Relaxed structures from a DFT study of the aqueous cleavage of the Ge-O bond of Ge(OH)F2-OGe(OH)3 (a cluster model of GeO2) by water; 3 further explicit waters

They can include metastable forms and fragments. Learned potentials proposed many of the starting structures.

The products' complex (2 F, 2 Ge, 12 H and 9 O atoms, singlet), relaxed in B3LYP-D4 in a continuum of water:
25
pbc="F F F"
O -0.845 -0.032 2.045
Ge 0.914 -0.177 2.029
O 1.538 0.397 3.585
O 1.512 -1.843 1.815
O 1.626 0.626 0.613
Ge -1.277 0.108 -1.982
O -1.877 -0.543 -0.425
F -2.942 0.615 -2.534
F -1.176 -1.051 -3.322
O 0.533 -0.474 -1.535
O -0.606 1.755 -2.181
O 0.858 -2.885 -0.668
O 0.642 2.991 -0.036
H -1.225 -0.197 1.143
H 1.076 1.19 3.905
H 1.297 -2.422 2.565
H -2.843 -0.45 -0.371
H 0.611 -1.458 -1.276
H 0.97 0.015 -0.773
H -0.038 3.319 0.573
H -1.294 2.356 -2.513
H 0.029 -3.386 -0.611
H 1.076 -2.637 0.261
H 1.298 1.568 0.493
H 0.144 2.615 -0.8
